Simulation summary

| Compound | Space group | Case | Theory | Remark | Result |
|---|---|---|---|---|---|
| RuPtNi2 | P4/mmm | (110) surface, 7.4 Å film | r2SCAN | - | DOS within ~0.2 eV of EF 1.406 states/eV per atom |
| h-WO3 | P63/mcm | S_O (next to 1 W), 1 in every 18 substituted | HSE06 | doubtful: it includes the strain energy of another functional's geometry | substitution energy 3.26 eV |
| Au4Mn3 | I4/mmm | (110)-oriented surface, film 11.7 angstroms in thickness | AM05 | not the ground state; doubtful: it includes the strain energy of another functional's geometry | surface energy σ 1.48 J/m2 |
| NiO2 | P63mc | - | r2SCAN+rVV10 | - | average electron effective mass 0.82 m0 |
| Cu2Pt3 | R-3m | Va_Cu[0], 35-atom supercell | r2SCAN | - | average outward displacement of the defect's nearest neighbors -0.022 angstrom; maximum host-atom displacement 0.039 angstrom |
| RbMgSbBr6 | P312 | Cl substituting for Br, 16.7% Cl | TM | - | computed maximum bandgap in the neighbourhood of the Fermi energy 3.178 eV; computed energy gap between occupied and unoccupied states 3.178 eV |
| In2AsSb | Pmc21 | (110) surface, 15.4 Å film | HSEsol | - | E_vac − E_VBM 5.07 eV |
| BaGa3Al | I4mm | (100) surface, 13.6 Å film | N12 | - | vacuum work function 3.16 eV |
| AgFrF5 | C2/m | (100)-oriented surface, film 13.3 angstroms in thickness | HSE06 | - | vacuum work function 9.03 eV |
| ZnCoIr2 | I-4m2 | (100)-oriented surface, film 5.5 angstroms in thickness | LDA | - | magnetization M 0.36 μB/atom |
| Sc5SnSe4 | I4/m | - | r2SCAN | - | lattice parameter along the a axis 8.799 angstrom; c lattice constant 5.562 angstrom; mass per unit volume 5.085 g/cm^3; avg. NN distance rNN 2.757 angstrom; mean nearest-neighbour (NN) distance of tin for a coordination number of 6 2.809 angstrom |
| AuBa2P | Fm-3m | (110)-oriented surface, film 16.5 angstroms in thickness | r2SCAN+D3(BJ)-ATM+SOC | - | electron affinity 2.27 eV |
| Hf3N4 | C2/m | - | r2SCAN | - | lattice parameter along the a axis 10.58 angstrom; lattice parameter b 3.201 angstrom; c lattice constant 5.631 angstrom |
| NiCoFe | - | (001)-cut slab, thickness t ≈ 11 Å (ordered-cell indices), Cu substitution at the outermost Fe sites | PBEsol | - | avg. NN distance rNN 2.386 angstrom; thickness between the outermost atoms 9.903 angstrom; distance from a substituted site to the nearest host atom in the film 2.423 angstrom |
| β-NaFeO2-type InLiS2 | - | (100)-oriented surface, film 13.8 angstroms in thickness | LDA | - | electron affinity 4.49 eV |
| HgCs2F6 | Fm-3m | - | SevenNet-0 (machine-learned potential) | - | isotropic shear modulus μ (Hill approximation) 5.55 GPa; isotropic Young's modulus in the Voigt–Reuss–Hill (VRH) scheme 14.31 GPa; C11 18.40 GPa; C12 7.75 GPa; C44 5.71 GPa; Hill-averaged Poisson ratio 0.289 |